AMSET without the carriers' screening of phonons (r²SCAN's bands fitted to HSE06's, with spin-orbit coupling) run on zincblende beryllium polonide finished: share of polar phonons in the pure crystal's scattering of electrons at 600 K = 74 %, ratio of the best axis's peak power factor with electrons at 600 K by AMSET to the worst axis's at that doping = 1.0, peak power factor with electrons at 600 K by AMSET along the best axis = 36.7 μW/(cm K²), conductivity with 10¹⁹ electrons per cm³ at 600 K by AMSET = 135 S/cm, mobility with 10¹⁹ electrons per cm³ at 600 K by AMSET = 84 cm²/(V s)
AMSET without the carriers' screening of phonons (r²SCAN's bands fitted to HSE06's, with spin-orbit coupling) run on MgHfN₂ (I4₁/amd) finished: share of polar phonons in the pure crystal's scattering of electrons at 600 K = 98 %, ratio of the best axis's peak power factor with electrons at 600 K by AMSET to the worst axis's at that doping = 5.3, peak power factor with electrons at 600 K by AMSET along the best axis = 5.9 μW/(cm K²), conductivity with 10¹⁹ electrons per cm³ at 600 K by AMSET = 82 S/cm, mobility with 10¹⁹ electrons per cm³ at 600 K by AMSET = 51 cm²/(V s)
AMSET without the carriers' screening of phonons (r²SCAN's bands fitted to HSE06's, with spin-orbit coupling) run on BiGaSe₃ (P2₁/m) finished: share of polar phonons in the pure crystal's scattering of electrons at 600 K = 88 %, ratio of the best axis's peak power factor with electrons at 600 K by AMSET to the worst axis's at that doping = 14.2, peak power factor with electrons at 600 K by AMSET along the best axis = 9.9 μW/(cm K²), conductivity with 10¹⁹ electrons per cm³ at 600 K by AMSET = 21 S/cm, mobility with 10¹⁹ electrons per cm³ at 600 K by AMSET = 13 cm²/(V s)
AMSET without the carriers' screening of phonons (r²SCAN's bands fitted to HSE06's, with spin-orbit coupling) run on chalcopyrite copper aluminum disulfide (I4̄2d) finished: share of polar phonons in the pure crystal's scattering of electrons at 600 K = 95 %, ratio of the best axis's peak power factor with electrons at 600 K by AMSET to the worst axis's at that doping = 1.2, peak power factor with electrons at 600 K by AMSET along the best axis = 26.2 μW/(cm K²), conductivity with 10¹⁹ electrons per cm³ at 600 K by AMSET = 66 S/cm, mobility with 10¹⁹ electrons per cm³ at 600 K by AMSET = 41 cm²/(V s)
AMSET without the carriers' screening of phonons (r²SCAN's bands fitted to HSE06's, with spin-orbit coupling) run on AgZnGaS3 (Cm) finished: share of polar phonons in the pure crystal's scattering of electrons at 600 K = 95 %, ratio of the best axis's peak power factor with electrons at 600 K by AMSET to the worst axis's at that doping = 1.6, peak power factor with electrons at 600 K by AMSET along the best axis = 4.9 μW/(cm K²), conductivity with 10¹⁹ electrons per cm³ at 600 K by AMSET = 100 S/cm, mobility with 10¹⁹ electrons per cm³ at 600 K by AMSET = 63 cm²/(V s)
AMSET without the carriers' screening of phonons (r²SCAN's bands fitted to HSE06's, with spin-orbit coupling) run on MgSnAsP (I212121) finished: share of polar phonons in the pure crystal's scattering of electrons at 600 K = 95 %, ratio of the best axis's peak power factor with electrons at 600 K by AMSET to the worst axis's at that doping = 1.3, peak power factor with electrons at 600 K by AMSET along the best axis = 8.6 μW/(cm K²), conductivity with 10¹⁹ electrons per cm³ at 600 K by AMSET = 324 S/cm, mobility with 10¹⁹ electrons per cm³ at 600 K by AMSET = 203 cm²/(V s)
AMSET without the carriers' screening of phonons (r²SCAN's bands fitted to HSE06's, with spin-orbit coupling) run on cadmium indium selenide (CdIn₂Se₄) (I4̄2m) finished: share of polar phonons in the pure crystal's scattering of electrons at 600 K = 96 %, ratio of the best axis's peak power factor with electrons at 600 K by AMSET to the worst axis's at that doping = 1.1, peak power factor with electrons at 600 K by AMSET along the best axis = 4.0 μW/(cm K²), conductivity with 10¹⁹ electrons per cm³ at 600 K by AMSET = 142 S/cm, mobility with 10¹⁹ electrons per cm³ at 600 K by AMSET = 88 cm²/(V s)
AMSET without the carriers' screening of phonons (r²SCAN's bands fitted to HSE06's, with spin-orbit coupling) run on AlGeTe₃ (P3̄1m) finished: share of polar phonons in the pure crystal's scattering of electrons at 600 K = 85 %, ratio of the best axis's peak power factor with electrons at 600 K by AMSET to the worst axis's at that doping = 2.7, peak power factor with electrons at 600 K by AMSET along the best axis = 51.2 μW/(cm K²), conductivity with 10¹⁹ electrons per cm³ at 600 K by AMSET = 63 S/cm, mobility with 10¹⁹ electrons per cm³ at 600 K by AMSET = 39 cm²/(V s)
AMSET without the carriers' screening of phonons (r²SCAN's bands fitted to HSE06's, with spin-orbit coupling) run on 4H-zinc sulfide finished: share of polar phonons in the pure crystal's scattering of electrons at 600 K = 96 %, ratio of the best axis's peak power factor with electrons at 600 K by AMSET to the worst axis's at that doping = 1.1, peak power factor with electrons at 600 K by AMSET along the best axis = 3.8 μW/(cm K²), conductivity with 10¹⁹ electrons per cm³ at 600 K by AMSET = 97 S/cm, mobility with 10¹⁹ electrons per cm³ at 600 K by AMSET = 60 cm²/(V s)
AMSET without the carriers' screening of phonons (r²SCAN's bands fitted to HSE06's, with spin-orbit coupling) run on CaZn₂P₂ (P3̄m1) finished: share of polar phonons in the pure crystal's scattering of electrons at 600 K = 91 %, ratio of the best axis's peak power factor with electrons at 600 K by AMSET to the worst axis's at that doping = 9.8, peak power factor with electrons at 600 K by AMSET along the best axis = 40.7 μW/(cm K²), conductivity with 10¹⁹ electrons per cm³ at 600 K by AMSET = 63 S/cm, mobility with 10¹⁹ electrons per cm³ at 600 K by AMSET = 39 cm²/(V s)
AMSET without the carriers' screening of phonons (r²SCAN's bands fitted to HSE06's, with spin-orbit coupling) run on OsSbTe (P2₁/c) finished: share of polar phonons in the pure crystal's scattering of electrons at 600 K = 83 %, ratio of the best axis's peak power factor with electrons at 600 K by AMSET to the worst axis's at that doping = 2.6, peak power factor with electrons at 600 K by AMSET along the best axis = 26.8 μW/(cm K²), conductivity with 10¹⁹ electrons per cm³ at 600 K by AMSET = 10 S/cm, mobility with 10¹⁹ electrons per cm³ at 600 K by AMSET = 6 cm²/(V s)
AMSET without the carriers' screening of phonons (r²SCAN's bands fitted to HSE06's, with spin-orbit coupling) run on Mo₂SeS₃ (P3m1) finished: share of polar phonons in the pure crystal's scattering of electrons at 600 K = 23 %, ratio of the best axis's peak power factor with electrons at 600 K by AMSET to the worst axis's at that doping = 6.0, peak power factor with electrons at 600 K by AMSET along the best axis = 61.9 μW/(cm K²), conductivity with 10¹⁹ electrons per cm³ at 600 K by AMSET = 131 S/cm, mobility with 10¹⁹ electrons per cm³ at 600 K by AMSET = 81 cm²/(V s)